compound; symmetry; method; density of states at the Fermi energy [per eV per atom]
In4RuLa; Pmma; r²SCAN; 0.38
Al3La2Ge; Pmm2; r²SCAN; 0.38
Ni12Zr2P7; P-6; r²SCAN; 0.35
Al2ScGe2; P-3m1; r²SCAN; 0.36
YbAuSn; Imm2; r²SCAN; 0.64
Co2Ta4N; Fd-3m; r²SCAN; 0.49
Y8IrCu2; C2/m; r²SCAN; 0.66
SnAu3Mg2Sr3; Amm2; r²SCAN; 0.56
Mg4Ag15Ga; P4/mmm; r²SCAN; 0.29
InRh5La2Si2; P4/mbm; r²SCAN; 0.26
RhHfSr; P4/nmm; r²SCAN; 0.87
Au4Cu2La3; C2/m; r²SCAN; 0.66